Simulation summary

Calculations on an O atom (bonded to 1 In and 2 Ga; 1.95 Å from the defect) at interstitial H (charge -1; as a hydroxyl; nearest metals Zn at 2.4 Å, Zn at 2.5 Å, Ga at 2.5 Å, Ga at 2.5 Å and In at 2.8 Å) in InGaZnO4 in the amorphous state with LAK on r²SCAN geometries (remark: such values missed their lab check; a learned potential made the glass; metals trap two of the electrons, and in HSE06 such forms are almost never as stable as charge +1) yield an oxygen-17 quadrupolar coupling C_Q of 4.42 MHz.